## dissociative attachment process e + WCl₅(NH₂) → Cl⁻ + WCl₄(NH₂) in the gas phase
CCSD(T)//ωB97X-D3(BJ) results
remark: not checked against measurements; some of this molecule's thresholds have a large triples correction
Eth (thermochemical, 0 K): -1.59 eV

## amorphous ternary oxide containing indium and zinc in a mole ratio of 1 to 1, O atom (neighbours Zn at 2.03 Å (which has 4 O), In at 2.18 Å (4 O), In at 2.42 Å (5 O), In at 2.42 Å (6 O); 2.07 Å from the defect) at an O vacancy (charge +2; the missing O was bonded to 1 In and 2 Zn; nearest metals Zn at 2.0 Å, Zn at 2.1 Å, In at 2.2 Å, Zn at 3.4 Å and Zn at 3.6 Å)
HSE06 on r2SCAN geometries results
remark: such values missed their lab check; a learned potential made the glass
¹⁷O quadrupole coupling C_Q (eQV_zz/h): 4.37 MHz
asymmetry parameter of the nuclear quadrupole interaction: 0.70